DFT results

## V [No. 229], migration of the H interstitial, no tunneling
RPBE + harmonic transition-state theory on rescaled r2SCAN geometries and vibrations results
remark: the same calculation in r2SCAN missed its lab check on activation energies; run without spin, though r2SCAN would give the crystal moments; rough, as the barrier is comparable to kT
log10 diffusivity (m²/s, T = 100 °C): -7.9
log10 diffusivity (m²/s, T = 400 °C): -7.4
log10 diffusivity (m²/s, T = 800 °C): -7.1
activation energy for diffusion from the Arrhenius slope at 400 °C: 0.09 eV
log₁₀[D₀/(m² s⁻¹)] at 400 °C: -6.7

## polar o-HfO2 with 6.25% of the cations replaced by Gd and 1.56% of the O sites left vacant as compensation, (111) film at +2% biaxial strain, one quasi-random Hf30Gd2O63 cell
r2SCAN+rVV10 results
V/N_cation: 34.32 Å^3
average polar distortion amplitude per anion, measured from the fluorite positions: 0.251 Å
in-plane film stress, averaged over the two in-plane directions (tensile > 0): 6.5 GPa

## cubic diamond (C), substitutional As atom (As(C)), charge 0, spin 1/2, about C3v symmetry, nucleus: C with 4 C at 1.54 to 1.56 Å, 2.96 Å from the atom with the most spin, mean of 3 alike
HSE06 results
remark: the cell is far too small for this state
isotropic HFCC for ¹³C: 45.1 MHz
¹³C anisotropic hyperfine parameter b (A∥ = a + 2b): 0.85 MHz
N↑ − N↓ in the atom's Voronoi cell: 0.013 electrons
l = 0 projected spin population in the atom's PAW sphere: 0.006 electrons
net p-electron spin within the atom's projector augmented-wave sphere: 0.003 electrons

## W native oxide (a-WO3 model, OH coverage 4.1 nm⁻²) versus a-SiO2 (OH coverage 4.1 nm⁻²), initial uptake of MoCl5 with no inhibitor, precursor at 10 Pa
transition-state theory on optB88-vdW//r2SCAN+rVV10 (no better than guessing on published processes) results
remark: r2SCAN+rVV10 missed its lab check on sticking probabilities; first steps on ideal surfaces, not a film's selectivity; one patch of a glass that a learned potential made; the limits are for a further step that takes 1 s or no time; the slab has a lower form; this approach missed its lab check on selectivity; uptake on SiO2 may be too low; uptake on oxidised W may be too low
log₁₀ of uptake rate on oxidized W over SiO2 (lower limit, 250 °C): -1.9
log₁₀ of uptake rate on oxidized W over SiO2 (lower limit, 400 °C): -1.8
log₁₀ of uptake rate on oxidized W over SiO2 (lower limit, 550 °C): -1.5
log10 of the oxidized-W/SiO2 uptake rate ratio, upper limit, at 250 °C: 0.0
log10 of the oxidized-W/SiO2 uptake rate ratio, upper limit, at 400 °C: 0.4
log10 of the oxidized-W/SiO2 uptake rate ratio, upper limit, at 550 °C: 0.7

## hydroxylated α-cristobalite SiO2(101) (single silanols, 4.9 OH/nm²), surface O atom (bonded to H and Si, and to Sn of the adsorbate; donating an H bond to O; level with the adsorbate-free surface's top heavy atom) beside intact adsorbed SnCl4, coverage 0.61 per nm²
r2SCAN on r2SCAN+rVV10 geometries results
atoms-in-molecules (AIM) charge on O in the ground state: -1.53 e
Bader charge on core-ionised O, counting the hole's positive charge: -1.06 e

## low-density a-InGaZnO4 model with ρ = 5.24 g·cm⁻³, Ga atom (bonded to 4 O; 3.21 Å from the defect) at an O vacancy holding one H (charge -1; as H on metal; the missing O was bonded to 1 Ga and 2 Zn; nearest metals Zn at 1.6 Å, Ga at 1.7 Å, Zn at 2.1 Å, Zn at 2.8 Å and Zn at 3.7 Å)
HSE06 on r2SCAN geometries results
remark: such values missed their lab check; a learned potential made the glass; it may ionize in a larger cell; metals trap two of the electrons, and in HSE06 such forms are almost never as stable as charge +1
C_Q(⁷¹Ga): -11.4 MHz

## the gas-phase dissociative electron attachment e⁻ + SO2F2 → SOF2 + O⁻
B2GP-PLYP-D3(BJ)//ωB97X-D3(BJ) results
remark: not checked against measurements
0 K thermochemical threshold energy: 2.69 eV

## CH3OH adsorbed on Rh(111) with a precoverage of 9.9 CO nm⁻², 1.01 nm² cell
RPBE//rev-vdW-DF2 results
remark: the same calculation in rev-vdW-DF2 missed its lab check on clean surfaces
energy of adsorption (negative = exothermic): 0.44 eV
coverage-induced change in adsorption energy from the clean surface (positive if weaker): 0.47 eV

## the gas-phase dissociation SbH2(NCO)⁻ → SbH2 + NCO⁻
ωB97M-V//ωB97X-D3(BJ) results
remark: not checked against measurements
dissociation energy D_0: 0.50 eV

## the aqueous oxidation of the Ge-H bond of Ge(SiH3)(OH)2-H (a cluster model of SiGe) by HO2⁻, 3 further explicit waters, etchant at 1 mol/L, one-step oxidation
r2SCAN-D4/SMD//B3LYP-D4 results
remark: this method missed its lab check
Gibbs free energy of the reactant complex relative to the separated reactants at 25 °C: 2.6 kJ/mol
free energy of activation (ΔG‡) measured from the separate reactants for rupture of the Ge-H and O-O bonds to give new Ge-O and H-O bonds at 25 °C: 51.9 kJ/mol
product-complex free energy at 25 °C, referenced to the free reactants: -377.5 kJ/mol

## aqueous cleavage of the Ge-Ge bond of GeH2(GeH3)-GeH3 (a cluster model of germanium) by HF with HCl, 3 further explicit waters, etchant at 1 mol/L, its parts already together, direct path with no adduct
PBE0-D3(BJ)/SMD//B3LYP-D4 results
remark: this method missed its lab check; the change with temperature is unreliable; ωB97M-V's barriers for Ge and SiGe are far above those from measured etch rates
log10 of the per-bond transition state theory rate in s⁻¹ at 80 °C with 1 M preformed etchant complex: -12.2

## a 5-layer stack of WS2 in AbA BcB AbA CaC AcA stacking, sites lettered from the bottom, anions in capitals
LDA results
remark: not checked against measurements
⟨φ⟩_2 − ⟨φ⟩_1 (layer averages of the electrostatic potential at the atoms, numbered from the lowest layer): -65.6 mV
⟨φ⟩_3 − ⟨φ⟩_2 (layer averages of the electrostatic potential at the atoms, numbered from the lowest layer): 77.6 mV
⟨φ⟩_4 − ⟨φ⟩_3 (layer averages of the electrostatic potential at the atoms, numbered from the lowest layer): 77.9 mV
⟨φ⟩_5 − ⟨φ⟩_4 (layer averages of the electrostatic potential at the atoms, numbered from the lowest layer): -12.2 mV

## bare Mo(110), H2 adsorbed on a full inhibitor layer of hexafluoroacetylacetone (enol) (bound by Hhfac → C5HO2F6* + ½ H2; 2.6 per nm²), 1.54 nm² cell
transition-state theory on rev-vdW-DF2//r2SCAN+rVV10 results
remark: r2SCAN+rVV10 missed its lab check on layers' densities and losses
Arrhenius desorption activation energy of the intact molecule at 250 °C: 0.28 eV
150 °C rate constant for desorption as the intact molecule, as log10(k/s⁻¹): 11.8
250 °C rate constant for desorption as the intact molecule, as log10(k/s⁻¹): 12.4
350 °C rate constant for desorption as the intact molecule, as log10(k/s⁻¹): 12.9
450 °C rate constant for desorption as the intact molecule, as log10(k/s⁻¹): 13.2

## the reaction Al(CH3CH(CH2)CH3)2* → Al(CH3CH(CH2)CH3)* + CH3CH(CH2)CH3* on Al/Ni-terminated NiAl(110)
rev-vdW-DF2 results
remark: this method puts whole depositions too far uphill
energy of reaction with all species adsorbed separately: 0.37 eV

## aqueous cleavage of the Si-As bond of Si(OH)3-AsH2 (a cluster model of arsenic-doped silicon) by OH⁻, 3 further explicit waters, etchant at 1 mol/L, associative path
ωB97M-V/C-PCM//B3LYP-D4 results
remark: this method missed its lab check; in ωB97M-V/SMD it lies below a neighboring minimum, so is no barrier from that side
Gibbs energy at 25 °C of the second transition state, where the silicon–arsenic bond breaks, referenced to infinitely separated reactants: -13.9 kJ/mol

## bare Cu(111), C atom (bonded to 2 O and C) of intact adsorbed EtCOOH, coverage 1.14 per nm²
r2SCAN ΔSCF on r2SCAN+rVV10 geometries results
remark: its lab check passed, but had no case like this
C 1s binding energy (referenced to the Fermi level, calibrated to one measured line): 287.79 eV

## interstitial O in non-crystalline Ga-Zn oxide of metal ratio Ga:Zn = 2:1, at a site where it rests at charge 0 as a peroxide ion, with O bonded to Ga at 1.92 Å, Zn at 1.96 Å, and O bonded to Ga at 1.87 Å
HSE06 (relaxed in HSE06) results
remark: a learned potential made the glass; not checked against measurements, and a related check on crystals missed; one site in one model
charge-state transition level (0/2-) referenced to the VBM: 0.93 eV

## Rh substituting for Ta in amorphous Ta39Al14N47, mean over sites
PBEsol on r2SCAN geometries results
remark: not checked against measurements; a learned potential made the glass
E_sub (vs. bulk Rh and bulk Ta): 1.64 eV

## Pd3Be [No. 63], r2SCAN structure, axes a < c < b
LAK + Boltzmann transport with a constant mean free path results
remark: not checked against measurements
transverse orbital magnetoresistance Δρ/ρ at Bλ = 100 T nm (averaged over three axes): 1.6 %
transverse orbital magnetoresistance Δρ/ρ at Bλ = 1000 T nm (averaged over three axes): 34 %
longitudinal orbital MR (three-axis average, field × mean free path = 100 T nm): 0.85 %
longitudinal orbital MR (three-axis average, field × mean free path = 1000 T nm): 16 %

## the reaction CH3CH2OH* + Cl* → CH3CH2O* + HCl* on Ir(111)
RPBE//rev-vdW-DF2 results
remark: the top lies below the separated reactants or products
activation energy Ea (reference: reactants adsorbed separately): 1.10 eV

## amorphous phase of In-Ga-Zn-O with 5:1:6 cation stoichiometry, O atom (bonded to 2 In and 2 Zn; 2.68 Å from the defect) at an O vacancy holding two H (charge 0; as two H on metals; the missing O was bonded to 2 In and 1 Ga; nearest metals Ga at 1.8 Å, In at 2.1 Å, Zn at 3.0 Å, In at 3.2 Å and Zn at 3.4 Å)
r2SCAN results
remark: not checked against measurements; a learned potential made the glass; includes a lasting rearrangement of the glass; with the core hole its sign may differ
initial-state O 1s core-level binding energy shift relative to the O average in the defect-free film: -0.09 eV
change in the atom's initial-state O 1s binding energy on introducing the defect: -0.28 eV

## GaN(0001)-2×2, N adatom structure, H-covered, reaction InCH3(g) → InCH3* (adsorption of a growth species), 1.05 nm² cell
RPBE//r2SCAN+rVV10 results
remark: not checked against measurements; a bond of the slab itself opens
energy change on adsorption ΔE: -1.08 eV

## the reaction SiCl2F* → SiCl2* + F* on Si-terminated C49-TiSi2(021) (axes a < c < b)
RPBE//rev-vdW-DF2 results
activation barrier relative to the adsorbed reactant: 0.84 eV

## organosilicate glass (SiCOH) with two methyl groups to three Si (modelled as Si27C18O45H54), one CH4 molecule, at one cell's lowest site, centred 2.68 Å from the nearest atom of the undisturbed glass, closest contact H to H 2.36 Å
r2SCAN on r2SCAN+rVV10 geometries results
remark: not checked against measurements; the glass is a bond-switching model
energy of solution from the gas phase (negative if energetically favourable): -0.02 eV